Calculated properties

When cubic ZrRu2Si (Fm-3m) (-2% uniaxial strain along [001]) is calculated with PET-MAD-S 1.6 (machine-learned potential), the volume is 14 Å³/atom.

We ran OFR2 on tetragonal NbTi2Ru3 (P4/mmm) and found that its volume is 15 Å³/atom.